{"formula": "monoclinic arsenic telluride", "case": "substitutional O on the Te site, on the 4i site with 3 As neighbours at a mean 2.82 Å", "xc": "DD-RSH-CAM", "remark": "this charge state isn't settled", "O–As nearest-neighbour bond length for charge 0 [Å]": 1.67, "O displacement from the ideal lattice site, charge state 0 [Å]": 0.84, "O–As nearest-neighbour bond length for charge -2 [Å]": 1.66, "O displacement from the ideal lattice site, charge state -2 [Å]": 0.66}
{"formula": "GeAsSe", "sg": "No. 52", "case": "O interstitial defect", "xc": "DD-RSH-CAM", "O–As nearest-neighbour bond length for charge 0 [Å]": 1.79, "O–Ge nearest-neighbour bond length for charge -2 [Å]": 1.79}